Computed values

NaAgZnSiTe$_4$ (space group No. 82) by r2SCAN+D4 (remark: doubtful: it includes the strain energy of another functional's geometry) => ΔE$_{mix}$ vs. I-4 Na$_2$ZnSiTe$_4$ and I-4 Ag$_2$ZnSiTe$_4$ 7.169 meV per atom